Simulation summary

LC-ωPBE-D3(BJ)/SMD//B3LYP-D4 predicts that hydrolytic cleavage of the germanium–silicon bond of the SiGe model compound GeF3-SiH3 by H2O in an aqueous medium (extra explicit H2O: 3, medium: pure water, mechanism: associative) (remark: this method missed its lab check; ωB97M-V's barriers for Ge and SiGe are far above those from measured etch rates) has a Gibbs energy barrier at 25 °C (largest rise from the reactants or any minimum reached first) of 187.4 kJ/mol and a log10 of the Eyring rate per bond in s⁻¹ (25 °C, in pure water) of -20.0. PBE0-D3(BJ)/SMD//B3LYP-D4 gives the aqueous-phase attack of the H2PO4⁻ ion that cleaves the Si–N bond of Si(NHSiH3)2(OH)-NHSiH3 (a cluster representing silicon nitride) (3 additional explicit water molecules, 1 M etchant, associative mechanism) (remark: this method missed its lab check; ωB97M-V's Si-N barriers are far below those from measured etch rates) a Gibbs energy barrier at 25 °C (largest rise from the reactants or any minimum reached first) of 52.1 kJ/mol and a log10 of the Eyring rate per bond in s⁻¹ (25 °C, 1 mol/L of etchant) of 3.7. ωB97M-V/C-PCM//B3LYP-D4 gives the aqueous SiH2(GeH3)-GeH3 + HCl reaction (Si–Ge cleavage, SiGe cluster model) (microsolvated by 3 additional H2O, c(preassociated etchant) = 1 mol/L, direct path without an adduct) (remark: this method missed its lab check; rough, as its top isn't a saddle; ωB97M-V's barriers for Ge and SiGe are far above those from measured etch rates) a Gibbs energy barrier at 25 °C (largest rise from the reactants or any minimum reached first) of 121.3 kJ/mol and a log10 of the Eyring rate per bond in s⁻¹ (25 °C, 1 mol/L of preassociated etchant) of -8.4. LC-ωPBE-D3(BJ)/SMD//B3LYP-D4 gives aqueous-phase Si–O bond scission in the SiO2 cluster model Si(OSiH3)F2-OSiH3 by CH3COOH (3 additional explicit water molecules, 1 M etchant, associative mechanism) (remark: this method missed its lab check) a Gibbs energy barrier at 25 °C (largest rise from the reactants or any minimum reached first) of 82.4 kJ/mol and a log10 of the Eyring rate per bond in s⁻¹ (25 °C, 1 mol/L of etchant) of -1.6. r2SCAN-D4/SMD//B3LYP-D4 predicts that the aqueous cleavage of the Si-C bond of Si(OSiH3)3-CH3 (a cluster model of a low-k organosilicate) by HF (3 further explicit waters, etchant at 1 mol/L, direct path with no adduct) (remark: this method missed its lab check) has a Gibbs energy barrier at 25 °C (largest rise from the reactants or any minimum reached first) of 158.5 kJ/mol and a log10 of the Eyring rate per bond in s⁻¹ (25 °C, 1 mol/L of etchant) of -15.0. r2SCAN-D4/SMD//B3LYP-D4 gives the aqueous cleavage of the Si-N bond of Si(CH3)2(NH2)-NHSiH3 (a cluster model of SiCN) by water (helped by H3PO4) (3 further explicit waters, etchant at 1 mol/L, an alternative to the lowest path found, associative path) (remark: this method missed its lab check; ωB97M-V's Si-N barriers are far below those from measured etch rates) a Gibbs energy barrier at 25 °C (largest rise from the reactants or any minimum reached first) of 42.1 kJ/mol. ωB97M-V/SMD//B3LYP-D4 gives the aqueous-phase reaction of H2F3⁻ with GeH2(GeH3)-GeH3 (Ge cluster model) that breaks the Ge-Ge bond (1 M etchant, 3 more waters treated explicitly, direct channel with no intermediate adduct, distinct from the lowest-lying path found) (remark: this method missed its lab check; ωB97M-V's barriers for Ge and SiGe are far above those from measured etch rates) a Gibbs energy barrier at 25 °C (largest rise from the reactants or any minimum reached first) of 149.4 kJ/mol. PBE0-D3(BJ)/SMD//B3LYP-D4 gives the aqueous cleavage of the Si-N bond of Si(NH2)2F-NHSiH3 (a cluster model of silicon nitride) by HF2⁻ (6 further explicit waters, etchant at 1 mol/L, an alternative to the lowest path found, associative path) (remark: this method missed its lab check; ωB97M-V's Si-N barriers are far below those from measured etch rates) a Gibbs energy barrier at 25 °C (largest rise from the reactants or any minimum reached first) of 60.3 kJ/mol. r2SCAN-D4/SMD//B3LYP-D4 predicts that hydrolytic cleavage of the gallium–antimony bond of the GaSb model compound Ga(OH)2(H2O)-SbH2 by H2O in an aqueous medium (hydrolytic cleavage in neat water with 3 additional explicit waters) (remark: this method missed its lab check; the metal has fewer neighbors than in many solids, so may react far more easily than its film; the metal may hold too few waters; ωB97M-V's barriers on metals are below measured ones) has a Gibbs energy barrier at 25 °C (largest rise from the reactants or any minimum reached first) of 93.7 kJ/mol and a log10 of the Eyring rate per bond in s⁻¹ (25 °C, in pure water) of -3.6. ωB97M-V/SMD//B3LYP-D4 gives the aqueous cleavage of the Si-Ge bond of SiH-Ge at a corner of a ten-atom cage cut from silicon and capped with H, as on a (111) face, with Si elsewhere (a cluster model of SiGe) by OH⁻ (3 additional explicit waters, etchant concentration 1 mol/L, associative mechanism, alternative to the lowest-energy path located) (remark: this method missed its lab check; rough, as a constrained structure stands in for a saddle; ωB97M-V's barriers for Ge and SiGe are far above those from measured etch rates) a Gibbs energy barrier at 25 °C (largest rise from the reactants or any minimum reached first) of 53.1 kJ/mol. PBE0-D3(BJ)/SMD//B3LYP-D4 gives the aqueous cleavage of the Si-C bond of SiF-CH2 at a corner of the cage Si4(CH2)6, whose other corners bear H (a cluster model of SiC) by HF (3 further explicit waters, etchant at 1 mol/L, associative path) (remark: this method missed its lab check) a Gibbs energy barrier at 25 °C (largest rise from the reactants or any minimum reached first) of 174.4 kJ/mol and a log10 of the Eyring rate per bond in s⁻¹ (25 °C, 1 mol/L of etchant) of -17.8. ωB97M-V/SMD//B3LYP-D4 predicts that the reaction of F⁻ with the GeH2(GeH3)–H cluster model of Ge that breaks the Ge–H bond in water (adduct-free direct pathway, 1 M etchant, 3 added explicit waters) (remark: this method missed its lab check; ωB97M-V's barriers for Ge and SiGe are far above those from measured etch rates) has a Gibbs energy barrier at 25 °C (largest rise from the reactants or any minimum reached first) of 175.7 kJ/mol, a log10 of the Eyring rate per bond in s⁻¹ (25 °C, 1 mol/L of etchant) of -18.0 and a log10 of the second-order Eyring rate constant per bond in L mol⁻¹ s⁻¹ (25 °C, dilute limit) of -18.0. LC-ωPBE-D3(BJ)/SMD//B3LYP-D4 predicts that the aqueous cleavage of the Si-O bond of Si(OH)3-OSiH3 (a cluster model of SiO2) by water (helped by NH4⁺) (3 further explicit waters, etchant at 1 mol/L, associative path) (remark: this method missed its lab check) has a Gibbs energy barrier at 25 °C (largest rise from the reactants or any minimum reached first) of 84.4 kJ/mol and a log10 of the Eyring rate per bond in s⁻¹ (25 °C, 1 mol/L of etchant) of -2.0. ωB97M-V/C-PCM//B3LYP-D4 gives the aqueous cleavage of the Zr-N bond of Zr(OH)3-NHZr(OH)3 (a cluster model of the oxidised surface of a nitride of Zr) by water (3 further explicit waters, in pure water, hydrolysis) (remark: this method missed its lab check; rough, as its top isn't a saddle; the metal has fewer neighbors than in many solids, so may react far more easily than its film; the metal may hold too few waters; ωB97M-V's barriers on metals are below measured ones; forms with a further bridge, which can be much lower, were left out) a Gibbs energy barrier at 25 °C (largest rise from the reactants or any minimum reached first) of 41.3 kJ/mol and a log10 of the Eyring rate per bond in s⁻¹ (25 °C, in pure water) of 5.6. LC-ωPBE-D3(BJ)/SMD//B3LYP-D4 gives Ge–Si bond cleavage in GeH(GeH3)(SiH3)-SiH3 (a cluster model of SiGe) by F⁻ in aqueous solution (adduct-free direct pathway, 1 M etchant, 3 added explicit waters) (remark: this method missed its lab check; ωB97M-V's barriers for Ge and SiGe are far above those from measured etch rates) a Gibbs energy barrier at 25 °C (largest rise from the reactants or any minimum reached first) of 193.8 kJ/mol and a log10 of the Eyring rate per bond in s⁻¹ (25 °C, 1 mol/L of etchant) of -21.2. DLPNO-CCSD(T)/CBS//B3LYP-D4 plus ωB97M-V/SMD solvation predicts that the aqueous cleavage of the Si-N bond of SiCl(OH)2-NHSiH3 (a cluster model of nitride with leftover Cl) by acid hydrolysis with H3O⁺ (3 additional explicit water molecules, 1 M etchant, associative mechanism) (remark: this method missed its lab check; ωB97M-V's Si-N barriers are far below those from measured etch rates) has a Gibbs energy barrier at 25 °C (largest rise from the reactants or any minimum reached first) of 56.3 kJ/mol and a log10 of the Eyring rate per bond in s⁻¹ (25 °C, 1 mol/L of etchant) of 2.9. LC-ωPBE-D3(BJ)/SMD//B3LYP-D4 predicts that F⁻-promoted Si–O bond hydrolysis of the SiO2 cluster model Si(OH)2F-OSi(OH)3 in water (3 additional explicit water molecules, 1 M etchant, associative mechanism) (remark: this method missed its lab check) has a Gibbs energy barrier at 25 °C (largest rise from the reactants or any minimum reached first) of 59.5 kJ/mol and a log10 of the Eyring rate per bond in s⁻¹ (25 °C, 1 mol/L of etchant) of 2.4. ωB97M-V/SMD//B3LYP-D4 gives the aqueous cleavage of the Si-Si bond of SiH(OSiH3)2-SiH3 (a cluster model of silicon's native oxide) by water (extra explicit H2O: 3, medium: pure water, mechanism: associative) (remark: this method missed its lab check) a Gibbs energy barrier at 25 °C (largest rise from the reactants or any minimum reached first) of 99.5 kJ/mol and a log10 of the Eyring rate per bond in s⁻¹ (25 °C, in pure water) of -4.6. LC-ωPBE-D3(BJ)/SMD//B3LYP-D4 gives the aqueous cleavage of the Si-N bond of Si(NH2)3-NHSi(OH)3 (a cluster model of silicon nitride) by F⁻ (3 further explicit waters, etchant at 1 mol/L, associative path) (remark: this method missed its lab check; ωB97M-V's Si-N barriers are far below those from measured etch rates) a Gibbs energy barrier at 25 °C (largest rise from the reactants or any minimum reached first) of 57.5 kJ/mol and a log10 of the Eyring rate per bond in s⁻¹ (25 °C, 1 mol/L of etchant) of 2.7. PBE0-D3(BJ)/SMD//B3LYP-D4 gives the aqueous Ga(OH)2(H2O)-OGa(OH)2(H2O) + HCl reaction (Ga–O cleavage, Ga2O3 cluster model) (3 additional explicit water molecules, 1 M preassociated etchant, incoming ligand binds to the metal first) (remark: this method missed its lab check; the metal has fewer neighbors than in many solids, so may react far more easily than its film; the metal may hold too few waters; ωB97M-V's barriers on metals are below measured ones; forms with a further bridge, which can be much lower, were left out) a Gibbs energy barrier at 25 °C (largest rise from the reactants or any minimum reached first) of 31.7 kJ/mol and a log10 of the Eyring rate per bond in s⁻¹ (25 °C, 1 mol/L of preassociated etchant) of 7.2. LC-ωPBE-D3(BJ)/SMD//B3LYP-D4 predicts that the aqueous cleavage of the Si-O bond of Si(CH3)(OCH3)(CH2OC(O)(C(CH3)(=CH2)))-OCH3 by OH⁻ (3 additional explicit water molecules, 1 M etchant, associative mechanism) (remark: this method missed its lab check) has a Gibbs energy barrier at 25 °C (largest rise from the reactants or any minimum reached first) of 64.0 kJ/mol and a log10 of the Eyring rate per bond in s⁻¹ (25 °C, 1 mol/L of etchant) of 1.6. LC-ωPBE-D3(BJ)/SMD//B3LYP-D4 gives the aqueous cleavage of the Sn-O bond of Sn(CH3)(OH)2-OSn(OH)2CH3 (a cluster model of a tin-oxo resist) by HF2⁻ with NH4⁺ (3 additional explicit water molecules, 1 M preassociated etchant, incoming ligand binds to the metal first) (remark: this method missed its lab check; the metal has fewer neighbors than in many solids, so may react far more easily than its film; the metal may hold too few waters; ωB97M-V's barriers on metals are below measured ones; forms with a further bridge, which can be much lower, were left out) a Gibbs energy barrier at 25 °C (largest rise from the reactants or any minimum reached first) of 41.8 kJ/mol and a log10 of the Eyring rate per bond in s⁻¹ (25 °C, 1 mol/L of preassociated etchant) of 5.5. ωB97M-V/C-PCM//B3LYP-D4 gives the aqueous cleavage of the Ge-Si bond of Ge(OSiH3)3-SiH3 (a cluster model of SiGe under its native oxide) by water (in neat water with 3 additional explicit waters, direct route without adduct formation) (remark: this method missed its lab check; ωB97M-V's barriers for Ge and SiGe are far above those from measured etch rates) a Gibbs energy barrier at 25 °C (largest rise from the reactants or any minimum reached first) of 192.7 kJ/mol and a log10 of the Eyring rate per bond in s⁻¹ (25 °C, in pure water) of -21.0. PBE0-D3(BJ)/SMD//B3LYP-D4 predicts that the neutral hydrolysis of the Si-O bond in the silicon oxynitride cluster model SiF3-OSi(NH2)3 in water (extra explicit H2O: 3, medium: pure water, mechanism: associative) (remark: this method missed its lab check; a lower path may exist) has a Gibbs energy barrier at 25 °C (largest rise from the reactants or any minimum reached first) of 53.6 kJ/mol and a log10 of the Eyring rate per bond in s⁻¹ (25 °C, in pure water) of 3.4.